4H-SiC, doped with 10^20.7 cm⁻³ Al, grown at 2200 °C with anion share 1 by HSE06 defect energies in mass action => log10 of the holes per cm³ 20.36, supersaturation 0.460 eV